formula	case	theory	remark	result
Ni(CO)4_ad on the mixed Ni–Si termination of NiSi(111) already covered by Si adatoms at an areal density of 5.2 nm⁻²	periodic surface cell of 1.16 square nanometres	RPBE//rev-vdW-DF2	the same calculation in rev-vdW-DF2 missed its lab check on clean surfaces; the surface itself rearranges; an adsorbed state may be short-lived	E_ad (negative = bound) 1.43 eV; change in E_ads with respect to the pristine surface (positive = less strongly bound) 0.93 eV
low-density a-InGaZnO4 model with ρ = 4.75 g·cm⁻³	O atom (neighbours Zn at 1.90 Å (which has 4 O), In at 2.07 Å (5 O), In at 2.08 Å (4 O); 2.48 Å from the defect) at an O vacancy holding two H (charge +1; as two H on metals; the missing O was bonded to 2 In and 1 Ga; nearest metals Ga at 1.7 Å, In at 2.0 Å, In at 2.4 Å, Ga at 3.3 Å and Zn at 3.9 Å)	r2SCAN meta-GGA	a learned potential made the glass; the structure isn't a minimum in HSE06; this form is never the stable one in HSE06	atomic s spin population ρ_s in the PAW sphere 0.004 electrons; p-orbital spin population in the atom's PAW sphere 0.043 electrons